- adsorbate-free (-111) face of monoclinic-phase ZrO2, band of the Mo-O stretch of O bonded to Mo and Zr (the lower in wavenumber of 2 such; one mode per cell) at the reacting site after the step MoO2Cl2 → MoO2Cl* + Cl*, 1.3 nm² per periodic cell: rev-vdW-DF2 (remark: such values missed their lab check in r2SCAN+rVV10; the product may have lower forms) band position (harmonic approximation) 820 cm^-1
- the gas-phase protolysis WH2Cp2 + CH3SH → WH(CH3S)Cp2 + H2: transition-state theory with Eckart tunneling on PW6B95-D3(BJ)//ωB97X-D3(BJ) (remark: the same calculation in ωB97M-V missed its lab check on rates) log₁₀ of the second-order rate constant (cm³ molecule⁻¹ s⁻¹) in the infinite-pressure limit at 100 °C -41.2, log₁₀ of the second-order rate constant (cm³ molecule⁻¹ s⁻¹) in the infinite-pressure limit at 200 °C -35.4, log₁₀ of the second-order rate constant (cm³ molecule⁻¹ s⁻¹) in the infinite-pressure limit at 300 °C -31.6, log₁₀ of the second-order rate constant (cm³ molecule⁻¹ s⁻¹) in the infinite-pressure limit at 400 °C -28.9
- NiAl3 (Pnma), Fe3C type, c < a < b setting, pulled along [010] with all other stress components zero: DFT (r2SCAN) (remark: past the first instability in r2SCAN) bond length d of the most stretched Al–Al pair at a tensile strain of 12.5% 3.453 Å, bond length d of the most stretched Al–Al pair at a tensile strain of 13.5% 3.506 Å, bond length d of the most stretched Al–Al pair at a tensile strain of 15% 3.591 Å, bond length d of the most stretched Al–Al pair at a tensile strain of 17.5% 3.715 Å
- amorphous InGaZnO4 with 6.9 OH/nm², band of the bend of OH bonded to Al and In (one mode per cell) at the reacting site before the step O-H* + O-AlMe2* → (O)2AlMe* + CH4 (earlier: AlMe3 monomer binds at O-H and loses Me as CH4), 1.2 nm² per periodic cell: rev-vdW-DF2 (remark: such values missed their lab check in r2SCAN+rVV10; one small patch, and a learned potential made the glass) band position (harmonic approximation) 788 cm^-1
- Rh(CH2CHCH2)(ad) + H(ad) → Rh(ad) + CH3CHCH2(ad) on Rh(100): r2SCAN+rVV10//rev-vdW-DF2 (remark: the same calculation in rev-vdW-DF2 missed its lab check; the saddle is only one stage's, and another may be higher; DFT didn't follow the whole path) barrier height from the separately adsorbed reactants 0.77 eV
- BP (F-43m) with Si replacing 1.56% of the P atoms (6.7×10²⁰ cm⁻³), without spin-orbit coupling, periodic arrangement of neutral dopant atoms, undoped bulk r2SCAN cell dimensions: DFT (r2SCAN) (remark: not checked against measurements) Fermi energy below the valence band edge for jellium doping of the pure host to the same hole density 0.229 eV
- SiO2/Si0.75Ge0.25(001) with the substrate at its relaxed lattice constant, O atom (bonded to 2 Si at 1.59 to 1.66 Å with an angle of 132°; 3.4 Å from the defect's centre; 1.3 Å into the amorphous SiO2 from the interface) at a Ge dangling bond (backed by three Si) (charge -1; 0.4 Å into the Si0.75Ge0.25 from the interface) in a stack: PBEsol ΔSCF on HSE06 geometries (remark: atoms' shifts narrowly missed their lab check; one small model of the interface; the alloy is an ordered stand-in) ΔBE(O 1s) vs. the interior mean of defect-free amorphous SiO2 -1.56 eV, initial-state O 1s CLS vs. the mean line of the defect-free a-SiO2 interior -0.78 eV, core-hole relaxation contribution to the O 1s chemical shift vs. the defect-free a-SiO2 interior average -0.78 eV
- amorphous In-Zn oxide (In:Zn = 5:1), O atom (bonded to 3 In and 1 Zn at 1.98 to 2.28 Å), defect-free, quenched sample 5: r2SCAN with semicore states (remark: such values missed their lab check; a learned potential made the glass) ¹⁷O quadrupolar coupling constant C_Q 1.58 MHz
- the reaction Cu(acac)2* → Cu(acac)* + acac* on Al-terminated θ-CuAl2(001) precovered with 1.6 acac per nm², 1.83 nm² cell, acac: acetylacetonate: rev-vdW-DF2 (remark: this method missed its lab check on clean surfaces' barriers; the saddle has no imaginary mode on a rigid slab; the surface itself rearranges; the layer rearranges into a higher form than its reference, and a lower one may exist; the saddle is mainly another motion than the bond's breaking) E_a,app (from the gas-phase reactant) -3.89 eV
- gaseous TaCl4(NiPr2), name: tetrachloro(diisopropylamido)tantalum: PBE0-D3(BJ)//ωB97X-D3(BJ) (remark: not checked against measurements; the ion is at best metastable) first adiabatic ionization energy 8.08 eV
- As in place of one Ru atom in the top plane of the Ru(10-11) surface: rev-vdW-DF2 z(As) − z(top atoms of clean surface) 0.12 Å, deviation of the arsenic atom from the regular lattice position 0.14 Å, shortest As–Ru distance 2.64 Å, Bader charge on As -0.16 e, maximum host-atom displacement Δr_max 0.05 Å
- a bilayer of GaSe-type Ga2SeTe (Te-Ga-Ga-Se from the bottom) on ZrSe2 in AbC BaaB stacking, sites lettered from the bottom, anions in capitals, strained to a common lattice: HSE06 on r2SCAN+rVV10 geometries (remark: not checked against measurements) calculated energy band gap 0.4 eV
- Ir36Ta54N10 (amorphous), melt-and-quench method: DFT (PBEsol) (remark: not fully relaxed; a learned potential made the glass) density of states at the Fermi energy N(E_F) 0.62 states/(eV atom)
- SiO2(101) (α-cristobalite, 4.9 single silanols/nm²), reaction Zr-O-H* + InMe3 → Zr-O-InMe2* + CH4 (next cycle's ligand exchange; following O-H* + ZrCl4 → O-ZrCl3* + HCl and then O-ZrCl3* + H2O → O-ZrCl2(OH)* + HCl and then O-ZrCl2(OH)* + H2O → O-ZrCl(OH)2* + HCl and then O-ZrCl(OH)2* + H2O → O-Zr(OH)3* + HCl; the grafted Zr is bonded to one O and one OH of the surface), A_cell = 1.63 nm²: rev-vdW-DF2//r2SCAN+rVV10 (remark: r2SCAN+rVV10 missed its lab check on barriers) activation energy from the adsorbed state 0.47 eV, E(TS) − E(separated reactants) -0.27 eV, largest energy rise from any state to any later state along the reaction coordinate, including product desorption 0.47 eV
- bare Ge(100) in the p(2×2) buckled-dimer reconstruction, Ti atom (bonded to 4 N, and to Ge of the surface) of intact adsorbed Ti(NMe2)4, adsorbed at a surface density of 0.78 × 10¹⁴ per cm²: r2SCAN ΔSCF on r2SCAN+rVV10 geometries (remark: not checked against measurements; less sure, as electrons probably drifted into a level that the hole pulls down; less sure for a transition metal in a compound) core-level Ti 2p3/2 binding-energy shift (relative to Ti bonded to 4 N in gaseous Ti(NMe2)4) -0.03 eV, final-state (screening) part of the Ti 2p3/2 shift (relative to Ti bonded to 4 N in gaseous Ti(NMe2)4) -2.75 eV
- single Ni adatom on the Au(111) surface: transition-state theory on r2SCAN+rVV10 (remark: this method missed its lab check on barriers; only a scale, as the barrier is under 3 kT) jump rate per path along the easiest diffusion direction at 250 °C 2.9e+11 s⁻¹, jump rate per path along the easiest diffusion direction at 400 °C 4.9e+11 s⁻¹